First-principles data

reaction SiBr* → Br* + Si* on Si/Ti-terminated C54-TiSi2(131) (axes a < b < c) by RPBE//rev-vdW-DF2 (remark: not checked against measurements) → reaction energy for separately adsorbed reactants and products -1.48 eV
a parallel bilayer of InSe sliding from AbbA BccB to AbbA CaaC stacking, at +4% biaxial strain, sites lettered from the bottom, anions in capitals by optB86b-vdW (remark: the same calculation in r2SCAN+rVV10 missed its lab check; sensitive to the choice of valence shells) → width of a shear domain wall in the Frenkel–Kontorova model 2.89 nm
monoclinic P21/c HfO$_{2}$ doped with 25% Zr on the cation sites, zero external stress, random alloy modelled by one Hf$_{24}$Zr$_{8}$O$_{64}$ SQS by DFT-PBEsol → ε$_{r}$^S (static, mean) 18.8, smallest principal component of the clamped static dielectric tensor 15.4, median principal value of the static relative permittivity tensor, constant strain 19.4, largest eigenvalue of the static dielectric tensor at fixed strain 21.6
amorphous Si$_{3}$N$_{4}$ with surface densities of 4.3 NH$_{2}$ and 4.3 NH per nm², reaction N-H* + MoO2Br2 → N-MoO2Br* + HBr at a full inhibitor layer of acetylacetone (enol) (bound by Hacac + NH2* → C5H7O2* + NH3; 3.4 per nm²), 1.16 nm² of surface per supercell by r2SCAN+rVV10 (remark: an unconfirmed saddle; one patch of a glass that a learned potential made; the slab has a lower form) → Bader charge of the reacting H atom at the transition state 0.25 e, Bader charge of the reacting Mo atom at the transition state 2.43 e, Bader charge of the reacting Br atom at the transition state -0.22 e
fragmentation of an isolated SbH$_{2}$(NH$_{2}$) molecule into SbH$_{2}$⁻ and NH$_{2}$ upon electron attachment by B2GP-PLYP-D3(BJ)//ωB97X-D3(BJ) (remark: not checked against measurements) → 0 K thermochemical threshold energy 1.27 eV
Mo in place of one Rh atom 3.7 Å below the Rh(100) surface by BEEF-vdW on rescaled rev-vdW-DF2 geometries (remark: the same calculation in rev-vdW-DF2 missed its lab check on pure metals) → substitutional energy of Mo at the Rh site (μ_Mo and μ_Rh from the pure solids) -0.77 eV
monolayer MoS2, after replacing 0.7 S per nm² by 2 O each, 1.40 nm² cell by HSE06//r2SCAN+rVV10 → vacuum potential energy step change from the unmodified surface, relative to the deep-slab potential 0.38 eV
amorphous SiO2 with 4.1 OH per nm², band of the bend of OH bonded to Si (3 modes per cell) at the reacting site after the step O-H* + HfCl4 → O-HfCl3* + HCl, 1.5 nm² cell by DFT-PBEsol (remark: not checked against measurements; one small patch, and a learned potential made the glass; the product may have lower forms; rough, from few k-points) → in-plane IR intensity per cell (x + y) 710 km/mol
orthorhombic hafnium monosilicide (HfSi) (space group Pnma), exchange of a host Hf atom with a neighboring Hf vacancy, jump distance 3.38 Å, fractional displacement (0.15, 0.5, 0.5) by RPBE (remark: not checked against measurements) → migration energy E$_{m}$ 3.79 eV
a shorted capacitor of polar (Pca21) Hf0.5Zr0.5O2 (111) between Ti(0001) electrodes, 6 cation planes thick, ordered alloy, hcp Ti strained to fit the film, abrupt single-domain model, polarization counted from cubic fluorite by PBEsol on r2SCAN+rVV10 geometries (remark: not checked against measurements; the electrode is strained by up to 7.9%; an electrode reconstructed) → electric field across the film thickness (negative when opposing the polarisation) 0.7 MV/cm
O-vacancy center near the interface of a nitrided SiO$_{2}$ gate dielectric on polar-oriented 4H-SiC, 4.3 Å into the amorphous SiO2 from interface 2, the C face, (000-1), of 4H-SiC against nitrided SiO2, at a site bonded to 2 Si, Fermi level at the VBM of 4H-SiC, against O2 molecules by DFT-HSE06 (remark: one site in one model; not checked against measurements) → defect formation energy in charge state +1 6.31 eV, defect formation energy in charge state 0 5.73 eV
In-Ga-Zn oxide (amorphous, 2:1:2 metal atomic ratio), In atom (bonded to 5 O; 3.66 Å from the defect) at an O vacancy (charge 0; the missing O was bonded to 1 In, 1 Ga and 1 Zn; nearest metals Ga at 1.6 Å, Zn at 1.6 Å, In at 2.0 Å, In at 3.5 Å and Ga at 3.6 Å) by LAK on r2SCAN geometries (remark: such values missed their lab check, which had only other elements; a learned potential made the glass) → ¹¹⁵In C_Q -214 MHz